Simulation summary

| compound | case | method | remark | result |
|---|---|---|---|---|
| O vacancy near the interface of Hf0.5Zr0.5O2/SiO2 on Si(001) | 2.7 Å into the amorphous SiO2 from interface 2, the first interface of SiO2 with Hf0.5Zr0.5O2, at a site bonded to 2 Si | HSE06 | one site in one model | total spin magnetic moment (q = 0) 0.00 μ_B; closest Si–Si distance across the vacancy at charge 0 2.41 Å |
| O vacancy with added NH near the interface of amorphous Al2O3 on amorphous SiO2 | 1.2 Å into the a-Al2O3 from interface 1 | HSE06 | one site in one model; the passivant doesn't stay bonded at the defect | total spin magnetic moment (q = +4) 0.00 μ_B |
| O_i near the SiO2/GaN(1-100) interface | in SiO2 (amorphous), d = 0.7 Å from interface 1, bonded neighbours 2 Ga + 1 Si and 1 Ga + 1 Si in charge states +2 and -2, respectively | HSE06 | one site in one model; the defect moves or rebonds away from this site | total spin magnetic moment (q = +2) 2 μ_B; minimum bond length at the O atom (O–Si bond), charge state +2 1.676 Å; intrinsic atomic orbital charge, O atom, q = +2 -0.80 e; largest local magnetic moment by Hirshfeld analysis, on N, charge state +2 1.08 μ_B |
| C substituting for Si close to the interface of SiO2 with the polar 4H-SiC surfaces | 2.3 Å from the C-face 4H-SiC (000-1) interface (interface 2) into the amorphous SiO2, bonded to 4 O | HSE06 | one site in one model | total spin magnetic moment (q = 0) 0.00 μ_B; minimum bond length at the C atom (C–O bond), charge state 0 1.262 Å; intrinsic atomic orbital charge, C atom, q = 0 0.81 e |
| interstitial Zn near a-SiO2 on a-InGaZnO4, model 2 | 0.7 Å from interface 1 in a-SiO2, bonded to 4 O for q = +2 and to 4 O for q = 0 | HSE06 | one site in one model | total spin magnetic moment (q = 0) 0.00 μ_B; minimum bond length at the Zn atom (Zn–O bond), charge state 0 1.951 Å; intrinsic atomic orbital charge, Zn atom, q = 0 1.53 e |
| Si vacancy near the Si2N2O/Si(001) interface | 9.0 Å into Si from interface 2, 4-fold Si-coordinated site | HSE06 | one site in one model | total spin magnetic moment (q = +1) 1 μ_B; closest Si–Si distance across the vacancy at charge +1 3.64 Å; largest local magnetic moment by Hirshfeld analysis, on Si, charge state +1 0.38 μ_B |
| a Ge vacancy near the interface of HfO2 on Ge(001) | 1.8 Å into the Ge from interface 1, the upper (001) face of Ge against HfO2, at a site bonded to 4 Ge | HSE06 | one site in one model | total spin magnetic moment (q = 0) 0.00 μ_B; closest Ge–Ge distance across the vacancy at charge 0 3.13 Å; largest local magnetic moment by Hirshfeld analysis, on Ge, charge state 0 0.34 μ_B |
| interstitial H atom near the interface of a Si3N4 layer on Si(001) | 1.5 Å from interface 2 in a-Si3N4, bonded to 1 N for q = +1 and to 1 Si for q = -1 | HSE06 | one site in one model | total spin magnetic moment (q = +1) 0.00 μ_B; minimum bond length at the H atom (H–N bond), charge state +1 1.012 Å; intrinsic atomic orbital charge, H atom, q = +1 0.32 e |
| S substituting for O near the interface of amorphous HfO2 on single-layer MoS2 | 3-coordinated site (all Hf) in amorphous HfO2, 6.0 Å away from interface 1 | HSE06+D3(BJ) | one site in one model | total spin magnetic moment (q = 0) 0.00 μ_B; minimum bond length at the S atom (S–Hf bond), charge state 0 2.439 Å; intrinsic atomic orbital charge, S atom, q = 0 -0.41 e |
| As vacancy with 2 F atoms added near the interface between Al2O3 and cation-terminated In0.5Ga0.5As(001) | 2.0 Å deep in In0.5Ga0.5As, from interface 1 at its cation-terminated top (001) face bordering Al2O3 | HSE06 | one site in one model | total spin magnetic moment (q = +1) 0.00 μ_B |
| single B atom on suspended monolayer h-BN with a tetravacancy formed by removing one N and its three nearest neighbours, its 6 edge atoms substituted by O | at the top of the permeation barrier | HSE06-D3(BJ) on r2SCAN+rVV10 geometries | the top is that of leaving the landing site, not of the opening itself; changing places with one of the sheet's atoms may be far easier | net magnetic moment 1 μ_B; calculated zone-center energy gap in a periodic sheet of 68 atoms 1.91 eV |
| V_Si + 3 H near the HfSiO4/Si(001) interface | 3.1 Å below the upper HfSiO4/Si(001) interface (interface 1), in the Si | HSE06 | one site in one model | total spin magnetic moment (q = +1) 0.00 μ_B |
| vacant oxygen site near the boundary between the Al2O3 overlayer and arsenic-terminated GaAs(001) | depth 5.9 Å into a-Al2O3 above interface 1, the upper GaAs(001) face with As termination, bonded to 3 Al | HSE06 | one site in one model | total spin magnetic moment (q = +2) 0.00 μ_B; closest Al–Al distance across the vacancy at charge +2 4.51 Å |
| interstitial O near the interface of amorphous HfO2 on amorphous InGaZnO4 | 1.1 Å into the amorphous InGaZnO4 from interface 1, bonded to 1 Hf + 1 O + 1 Zn at charge +2, bonded to 2 In + 1 Zn at charge -2 | HSE06 | one site in one model; the defect moves or rebonds away from this site | total spin magnetic moment (q = -2) 0.00 μ_B; minimum bond length at the O atom (O–Zn bond), charge state -2 1.900 Å; intrinsic atomic orbital charge, O atom, q = -2 -1.03 e |
| missing O atom with S added, near the boundary of amorphous HfO2 on amorphous SiO2 | 0.3 Å into the a-HfO2 from interface 1 | HSE06 | one site in one model | total spin magnetic moment (q = 0) 0.00 μ_B; minimum bond length at the S atom (S–Si bond), charge state 0 2.061 Å; intrinsic atomic orbital charge, S atom, q = 0 -0.53 e |
| interstitial Ga near the interface of amorphous Al2O3 on amorphous InGa3Zn2O8 | 5.2 Å into the amorphous Al2O3 from interface 2, bonded to 4 O at charge +3, bonded to 1 O at charge +1 | HSE06 | one site in one model | total spin magnetic moment (q = +2) 1 μ_B; minimum bond length at the Ga atom (Ga–O bond), charge state +2 1.904 Å; intrinsic atomic orbital charge, Ga atom, q = +2 0.83 e; largest local magnetic moment by Hirshfeld analysis, on Ga, charge state +2 0.49 μ_B |
| one Si atom on free-standing monolayer h-BN with a 21.8° tilt grain boundary of pentagons and heptagons containing B–B bonds | as landed from below on the face-asymmetric relaxed defect (upper side defined) | r2SCAN+rVV10 | - | net magnetic moment 0.00 μ_B |
| interstitial Cu near the interface of amorphous HfO2 on amorphous InGaZn4O7 | 1.7 Å into the amorphous InGaZn4O7 from interface 2, bonded to 4 O at charge +3, bonded to 3 O + 2 Zn at charge +1 | HSE06 | one site in one model | total spin magnetic moment (q = +3) 0.00 μ_B; minimum bond length at the Cu atom (Cu–O bond), charge state +3 1.766 Å; intrinsic atomic orbital charge, Cu atom, q = +3 1.35 e |
| interstitial H near the interface of amorphous HfO2 on amorphous In2O3 | 0.9 Å into the amorphous In2O3 from interface 1, bonded to 1 O at charge +1, bonded to 1 In at charge -1 | HSE06 | one site in one model | total spin magnetic moment (q = +1) 0.00 μ_B; minimum bond length at the H atom (H–O bond), charge state +1 0.970 Å; intrinsic atomic orbital charge, H atom, q = +1 0.39 e |
| H_i near the Al2O3/Al0.25Ga0.75N(0001) interface | 2.4 Å into the Al0.25Ga0.75N from interface 2, the N face, (000-1), of Al0.25Ga0.75N against Al2O3, bonded to 1 N at charge +1, bonded to 2 Al + 1 Ga at charge -1 | HSE06 | one site in one model | total spin magnetic moment (q = 0) 1 μ_B; intrinsic atomic orbital charge, H atom, q = 0 0.04 e; largest local magnetic moment by Hirshfeld analysis, on H, charge state 0 0.34 μ_B |
| one O atom on suspended 1H-WSe2 monolayer with a closest-spaced top–bottom pair of Se vacancies | at the top of the permeation barrier | RPBE-D3(0) on r2SCAN+rVV10 geometries | bonds of the sheet break open | net magnetic moment 2 μ_B |
| Si dangling bond (backed by three Si) with added Br near the interface of SiO2 on Si0.75Ge0.25(001) strained to Si | 0.8 Å from interface 2 on the Si0.75Ge0.25 side | HSE06 | one site in one model | total spin magnetic moment (q = 0) 0.00 μ_B; minimum bond length at the Br atom (Br–Si bond), charge state 0 2.208 Å; intrinsic atomic orbital charge, Br atom, q = 0 -0.15 e |
| one NO molecule on free-standing monolayer h-BN with a ten-atom, two-ring pore whose 8 edge atoms are each terminated by one H | the relaxed defect's two sides differ, and one is called the upper, in its physisorption well on the way out below | RPBE-D3(0) on r2SCAN+rVV10 geometries | - | net magnetic moment 1 μ_B |
| a Se vacancy near the interface of amorphous Al2O3 on monolayer WSe2 | 1.5 Å into the monolayer WSe2 from interface 2, at a site bonded to 3 W | HSE06+D3(BJ) | one site in one model | total spin magnetic moment (q = -2) 0.00 μ_B; closest W–W distance across the vacancy at charge -2 2.81 Å |